DFT results

Within AFQMC on cohesion (against r2SCAN), AlGeS (space group Cmcm, #63) is found to have an auxiliary-field quantum Monte Carlo correction to the cohesive energy of 0.07 eV atom⁻¹.
GaSiO3 (space group P-31m) was studied in AFQMC on the volume (against r2SCAN), where its AFQMC volume correction equals 0.2 %.